Simulation summary

According to RPBE, diffusion of the N vacancy along the Σ11 (113)[1-10] symmetric tilt grain boundary in rock-salt TiN (remark: not checked against measurements) has a defect formation energy at the boundary minus that of the same defect in bulk TiN of 0.24 eV.